We ran DFT (PBE) on Ca₂TiPbO₆ (Fm3̄m, #225) (remark: doubtful) and found that its harmonic mean of the directional hole effective masses is 1.195 m_0.

When NbVO₅ (Cm, #8) ((001) in-plane biaxial strain of -2.4%) is calculated with DFT (PBEsol) (remark: doubtful), the harmonic mean of the directional hole effective masses is 2.125 m_0.